Simulation summary

Task: estimate the r2SCAN result for TaNb3As2N2 [Cm, no. 8].
Answer: energy of formation -0.80 eV/atom

Task: estimate the LDA result for Ir7Hg [Fm-3m, no. 225] (-1.5% biaxial strain in the (111) plane).
Answer: theoretical band gap 0.00 eV

Q: What does r2SCAN give for W6Mo3Cr3C7N5 [P1, no. 1] (+0.5% biaxial strain in the (001) plane)?
A: The longest distance from W to its first shell of neighbours is 2.257 Å and the strain normal to the (001) plane is -0.229 %.

Q: What does PBEsol give for Zr2SnP [P6_3/mmc, no. 194]?
A: The energy of formation is -1.07 eV/atom.